Simulation summary

Compound & Symmetry & System & experimental value & Method & Remark & Result \\
\hline
Ca$_{2}$PbI$_{6}$ & P-31m & neutral interstitial H atom ($\mathrm{H_{i}}$), 27-site supercell & - & r2SCAN+D3(BJ) & doubtful & max. atomic spin moment m$_{s}$ 0.496 μ_B \\
Zr3SSe3Te2 & P3m1 & Sb substituting for Te (site 1 of 2), 1 in 8 & - & r2SCAN+SOC & doubtful: it includes the strain energy of another functional's geometry & substitution energy 1.49 eV \\
La$_{3}$TiAlS$_{7}$ & P6$_{3}$ & substitutional Br on the S site ($\mathrm{Br_{S}}$) (site 3 of 3), 1-in-14 replacement & - & r2SCAN & doubtful & spin polarization around the Fermi energy 38.54 % \\
YInSe$_{3}$ & R3c & - & - & PBEsol & doubtful & static ε$_{r}$ 22.1 \\
Hf$_{2}$Ti$_{6}$C$_{5}$ & Cm & neutral Ti vacancy ($\mathrm{V_{Ti}}$) (site 3 of 4), 26-site supercell & - & r2SCAN & - & density of electronic states g(E) within roughly 0.4 eV on either side of the Fermi level 0.538 states/eV per atom \\
Mg$_{3}$La$_{3}$PdIn$_{2}$ & P-62m & (10-10) surface plane, 13.2 Å thick & - & PBEsol & - & density of electronic states g(E) within roughly 0.2 eV on either side of the Fermi level 1.141 states/eV per atom \\
BaCuSi & P-6m2 & (11-20) surface, 6.2 Å film & - & AM05 & - & WF 2.17 eV \\
NiFe & I4$_{1}$/amd & - & - & HSE06 & doubtful: it includes the strain energy of another functional's geometry & heat of formation -0.13 eV atom⁻¹ \\
Ga$_{2}$B$_{2}$P$_{3}$Sb & P1 & substitutional Te on the P site ($\mathrm{Te_{P}}$) (site 2 of 6), 1-in-12 replacement & - & MGGAC & - & computed maximum bandgap in the neighbourhood of the Fermi energy 0.932 eV; computed HOMO-LUMO energy gap ΔE$_{HL}$ 0.000 eV \\
rock-salt InAs & - & substitutional Ge on the In site ($\mathrm{Ge_{In}}$), 1-in-16 replacement & - & HSE06 & - & density of electronic states g(E) within roughly 0.4 eV on either side of the Fermi level 0.487 states/eV per atom \\
MgZr$_{3}$Pt$_{2}$PdIn$_{2}$ & Amm2 & - & - & SevenNet-0 (machine-learned potential) & - & heat of formation -0.75 eV atom⁻¹ \\
AlGaO3 & P61 & - & - & MACE-MPA-0 (machine-learned potential) & - & heat of formation -2.52 eV atom⁻¹ \\
Pb6S2Se3Te & P-3m1 & - & - & DD-RSH-CAM & - & computed maximum bandgap in the neighbourhood of the Fermi energy 0.616 eV; computed HOMO-LUMO energy gap ΔE$_{HL}$ 0.616 eV \\
NiZnAs & P4/nmm & (0 0 1) surface plane, 5.5 Å thick & - & OFR2 & doubtful: it includes the strain energy of another functional's geometry & surface energy per unit area 0.99 J/m2 \\
Bi$_{2}$S$_{3}$ & P-1 & neutral S vacancy ($\mathrm{V_{S}}$) (5-fold site), supercell of 30 atoms, under sulfur-rich conditions & - & LDA & doubtful: it includes the strain energy of another functional's geometry & energy of formation 2.24 eV \\
IrNi$_{5}$ & P-62m & - & - & PBEsol+DMFT & - & largest persistent d-electron local moment in the paramagnet 0.294 μ_B; maximum equal-time d-shell moment 1.062 μ_B \\
Hf2Zr2S5Te3 & P1 & neutral S vacancy (site 2 of 5), 24-atom cell & - & rVV10 & doubtful: it relaxed to a cell whose proportions differ from the given one's by over 8% & density of electronic states g(E) within roughly 0.4 eV on either side of the Fermi level 0.471 states/eV per atom \\
Ca$_{4}$ZnCu$_{5}$Al$_{2}$ & Amm2 & - & - & HSE06 & - & heat of formation -0.19 eV atom⁻¹ \\
K$_{5}$LiSb$_{2}$ & R-3m & - & - & HSE06 & doubtful: it includes the strain energy of another functional's geometry & heat of formation -0.49 eV atom⁻¹ \\
BaTiO$_{3}$ & Pm & neutral O vacancy ($\mathrm{V_{O}}$) (next to 1 Ti), 30-site supercell & undoped BaTiO3 (P4mm): band gap 3.25 eV & PBE0 & doubtful: the moment doesn't fit the electron count, so bands are partly filled on this k-mesh & computed maximum bandgap in the neighbourhood of the Fermi energy 2.774 eV; computed HOMO-LUMO energy gap ΔE$_{HL}$ 0.000 eV; total spin moment per cell 1.251 μ_B; max. atomic spin moment m$_{s}$ 0.155 μ_B \\
Na$_{2}$TiO$_{3}$ & - & (001) film, roughly 8 Å in thickness, outermost Na sites occupied by Li & - & optB86b-vdW & - & E$_{vac}$ − E$_{CBM}$ 2.82 eV \\
NiZrGeAs & P4/nmm & - & - & GAM & doubtful: it includes the strain energy of another functional's geometry & heat of formation -0.50 eV atom⁻¹ \\
LaPdSn$_{2}$ & Cmcm & - & - & r2SCAN+SOC & - & density of electronic states g(E) within roughly 0.2 eV on either side of the Fermi level 0.420 states/eV per atom \\
Mn$_{2}$CoGe & F-43m & - & - & PBEsol & doubtful & density of electronic states g(E) within roughly 0.4 eV on either side of the Fermi level 0.785 states/eV per atom; spin polarization around the Fermi energy 64.00 %; max. atomic spin moment m$_{s}$ 2.650 μ_B \\
Ca2GeP2 & Cmc21 & neutral P-on-Ge antisite, 30-atom cell & - & r2SCAN & - & avg. 1NN radial relaxation around the defect (+ outward, − inward) -0.114 Å; largest displacement of a host atom 0.193 Å \\
Heusler MnCo$_{2}$Si & - & substitutional Ga on the Si site ($\mathrm{Ga_{Si}}$), 1-in-8 replacement & - & r2SCAN & - & substitution energy 0.95 eV \\
V$_{6}$Ir$_{3}$Rh & Amm2 & - & - & PBEsol & - & density of electronic states g(E) within roughly 0.4 eV on either side of the Fermi level 0.934 states/eV per atom; V$_{3}$Rh$_{2}$–V$_{3}$Ir$_{2}$ mixing energy (I4/mmm endmembers as reference) -3.068 meV/atom \\
MgHf$_{2}$Ir$_{3}$ & P4/mmm & - & - & PBEsol & - & density of electronic states g(E) within roughly 0.2 eV on either side of the Fermi level 0.455 states/eV per atom \\
LaOsGe$_{3}$ & I4mm & (1 0 0) surface plane, 17.7 Å thick & - & WC & doubtful: it includes the strain energy of another functional's geometry & surface energy per unit area 1.33 J/m2 \\
Bi$_{3}$AsS$_{3}$ & P2$_{1}$/m & neutral As vacancy ($\mathrm{V_{As}}$), 28-site supercell & - & r2SCAN & - & computed HOMO-LUMO energy gap ΔE$_{HL}$ 0.000 eV \\
Fe$_{3}$Co$_{2}$Ni$_{7}$ & Amm2 & neutral interstitial C atom ($\mathrm{C_{i}}$), 24-site supercell & - & HSE03 & - & density of electronic states g(E) within roughly 0.4 eV on either side of the Fermi level 0.263 states/eV per atom; spin polarization around the Fermi energy -21.09 %; total spin moment per cell 35.89 μ_B; max. atomic spin moment m$_{s}$ 3.424 μ_B \\
LiCa$_{2}$RuO$_{6}$ & P2$_{1}$/c & neutral antisite Ru on the Li sublattice ($\mathrm{Ru_{Li}}$), 40-atom supercell, referenced to the pure elements & - & optPBE-vdW & doubtful: it includes the strain energy of another functional's geometry & energy of formation 0.18 eV \\